DFT results

formula  system  method  percentage ratio of third-order to harmonic forces under classical thermal sampling  percentage of the inverse lifetime of heat-carrying phonons due to four-phonon collisions  percentage of κ$_{lat}$ carried by phonon coherences
CrNaSi$_2$O$_6$ pyroxene  absolute temperature 600 K  r²SCAN+U  19  20  18